Calculated properties

1. single Ag atom adsorbed on a suspended 2H-WSe2 monolayer: r2SCAN+rVV10 (remark: not checked against measurements) binding energy of the free neutral atom to the sheet (positive if bound) 0.71 eV